Calculated properties

With PET-OMat-S (machine-learned potential), we obtain for TiCuAl$_{2}$ in R3m, No. 160 a volume of 15.3 Å³ per atom.
Calculations on NbWMoC$_{3}$ in P$\bar{6}$m2, No. 187 (P$\bar{6}$m2 configuration, 0% heteroatomic pairs) with DFT (PBEsol) yield a computed band gap of 0.00 eV.